Within r2SCAN, tetragonal MnCu (P4/mmm, tetragonal) is found to have a density of 7.60 g/cm³, an energy above competing phases of 29 meV/atom, a cohesive energy of 3.62 eV/atom and a states at Fermi level of 0.36 per eV per atom.